First-principles data

r2SCAN+rVV10 run on GeInSe in R-3m, #166 finished: gap slope with pressure = 18.1 meV/GPa, calculated gap slope with log volume = -0.59 eV, calculated least direct gap slope with log volume = -0.59 eV, hydrostatic bulk modulus = 32.6 GPa
r²SCAN run on Zr6CBi in R-3 finished: nearest neighbours (Zr–C) = 2.27 Å, nearest neighbours (Zr–Bi) = 3.16 Å
r²SCAN run on YCd2SbO6 in R3 finished: hole mass (in the ab plane) = 3.7 m_e, hole mass (along c) = 4.3 m_e
r²SCAN run on SrSi₂ (strontium disilicide) in P4₃32, #212 finished: electrons per atom (filled shells, Si 3p) = 3.3, band centre from the Fermi level (filled shells, Si 3p) = -3.60 eV
r²SCAN run on LiCm₅S₈ in I-4, #82 finished: net moment = 7 μB per formula unit, magnetisation = 0.27 T
r²SCAN run on Ba5AgGa2 in I4/mcm finished: interband ε2 (0.5 eV) = 53, interband ε2 (0.75 eV) = 33, interband ε2 (1 eV) = 19, interband ε2 (1.25 eV) = 22, interband ε2 (1.5 eV) = 19, interband ε2 (2 eV) = 9.0
r²SCAN run on As₃LaNi₄ in P4/mmm, #123 finished: quadrupole coupling size (Ni) = 6.19 MHz, highest NQR line (Ni) = 3.12 MHz
r²SCAN run on Sr2H3Br in P-3m1 finished: energy above hull = 5 meV/atom, cohesive energy = 3.12 eV/atom, density = 3.95 g/cm³
r²SCAN run on La2RuPt3Al4 in P-4m2 finished: bulk modulus = 126 GPa
r²SCAN run on Sn₃O₄ (tritin tetroxide) in P4₂/mbc, #135 finished: bulk over shear modulus = 3.24, longitudinal sound speed = 3.93 km/s, transverse sound speed = 1.84 km/s, mean sound speed = 2.07 km/s, Debye temperature = 241 K, minimum lattice thermal conductivity = 0.65 W/(m K)
r²SCAN run on AuNbNiZn in P4mm, #99 (remark: metallic, and in good metals electrons carry most of the heat) finished: bulk over shear modulus = 3.43, longitudinal sound speed = 4.49 km/s, transverse sound speed = 2.06 km/s, mean sound speed = 2.32 km/s, Debye temperature = 282 K, minimum lattice thermal conductivity = 0.80 W/(m K)
r²SCAN run on Y3Ga7Al2 in Cmmm finished: electrons per atom (filled shells, Y 4d) = 2.2, band centre from the Fermi level (filled shells, Y 4d) = -2.34 eV, electrons per atom (filled shells, Ga 4s) = 1.0, band centre from the Fermi level (filled shells, Ga 4s) = -6.59 eV, electrons per atom (filled shells, Ga 4p) = 2.1, band centre from the Fermi level (filled shells, Ga 4p) = -3.28 eV